Simulation summary

Compound; Symmetry; Case; Theory; Remark; Defect formation energy [eV]
CaFeNiSi₂; I-4m2; neutral vacant Si site (VSi), 45-atom cell, chemical potentials of the pure elements; MACE-MPA-0 (machine-learned potential); -; 2.98
C₂In₃La₉; P-3m1; neutral vacant In site (VIn) (site 2 of 2), 28-atom cell, chemical potentials of the pure elements; HSE06; doubtful: it includes the strain energy of another functional's geometry; 2.95
La4Sb3O4; C2; neutral La vacancy (site 2 of 3), 33-atom cell, from the pure elements; BLYP; doubtful: it includes the strain energy of another functional's geometry; 5.87
magnesium orthogermanate; Fddd; neutral vacant Ge site (VGe), 28-atom cell, chemical potentials of the pure elements; SevenNet-0 (machine-learned potential); -; 10.15